CaAgAs (space group F-43m) by HSE06 (remark: doubtful: the gap is so narrow that the bands may be crossed or inverted) => calculated E_gap 0.10 eV
orthorhombic PtCu₂ (space group Cmcm, no. 63) by HSE03 => average DOS within approximately ±0.2 eV of the Fermi level 0.245 states/eV per atom
tetragonal TaPdRhAl (space group I4/mmm, no. 139) by HSEsol => calculated E_gap 0.00 eV
trigonal Hf₂ZrCN₂ (space group P3m1, no. 156), uniaxial [11-20] strain of +1.5% by HSE12s => cell volume per atom 12.1 Å³/atom
monoclinic TaMo₂N (space group C2/m, no. 12) by PBEsol => cell volume per atom 13.3 Å³/atom
tetragonal Hf₂MoCu (space group P4/mmm, no. 123) by HSE06 => average DOS within approximately ±0.2 eV of the Fermi level 0.683 states/eV per atom, average band velocity magnitude at EF 4.863 10⁵ m/s
Sc2InGa3N6 (space group Pm) by r2SCAN => electron band mass 0.23 mₑ
orthorhombic ordered GaP₀.₂₅As₀.₅Sb₀.₂₅ (space group Pmm2, no. 25) by PBEsol => cell volume per atom 23.3 Å³/atom
rhombohedral ordered In₀.₅Ga₁.₅NAs (space group R3m, no. 160) by PBEsol => cell volume per atom 17.7 Å³/atom
InGaS2Te (space group Cc) by r2SCAN => avg. distance from Ga to its 4 NNs 2.390 Å, avg. distance from In to its 4 NNs 2.576 Å
tetragonal CsMg₄PAs₂ (space group P4/mmm, no. 123) by PBEsol (remark: without LO-TO splitting) => highest-frequency Γ mode without LO–TO splitting 317 cm-1
monoclinic CaPb₂Br₆ (space group C2/m, no. 12) by vdW-DF-C09 => B0 26 GPa